Calculations on Cd5HgSe6 (Cm) (+2.4% uniaxial strain along [100], other dimensions held) with GGA-PBEsol yield an energy relative to the unstrained cell of 3.292 meV/atom and a uniaxial stress, positive in tension of 1.743 GPa.
Calculations on Cu2NiZn (P4/mmm) (+1.6% biaxial strain in the (001) plane, other dimensions held) with CHGNet 0.3.0 (machine-learned potential) yield an energy relative to the unstrained cell of 6.010 meV/atom and a mean in-plane stress, positive in tension of 4.542 GPa.
Calculations on GeSi5 (C2/m) (-4.5% uniaxial strain along [010], other dimensions held) with GFN1-xTB (tight binding) yield an energy relative to the unstrained cell of 22.61 meV/atom and a uniaxial stress, positive in tension of -7.483 GPa.
With PBE+D3(BJ), we obtain for Bi2Se3 (Pnma) (-4.5% biaxial strain in the (010) plane) an energy relative to the unstrained cell of 25.49 meV/atom and a mean in-plane stress, positive in tension of -3.456 GPa.
With GGA-PBE, we obtain for Ti2IrNiSi2 (P21/m) (+0.75% uniaxial strain along [001]) an energy relative to the unstrained cell of 0.472 meV/atom and a uniaxial stress, positive in tension of 1.732 GPa.
With GGA-PBEsol, we obtain for InAlO3 (R32) (+1.6% biaxial strain in the (11-20) plane) an energy relative to the unstrained cell of 5.151 meV/atom and a mean in-plane stress, positive in tension of 4.946 GPa.
Calculations on As3NSi3 (P6_3/m) (+3% biaxial strain in the (0001) plane) with PET-OMat-S+D3(BJ) (machine-learned potential) yield an energy relative to the unstrained cell of 10.66 meV/atom and a mean in-plane stress, positive in tension of 3.035 GPa.
Calculations on C15 Bi2K (+1.2% biaxial strain in the (001) plane) with GGA-PBEsol (remark: doubtful: the k-mesh, or the interpolation on it, may be too coarse) yield an energy relative to the unstrained cell of -0.136 meV/atom and a mean in-plane stress, positive in tension of 0.110 GPa.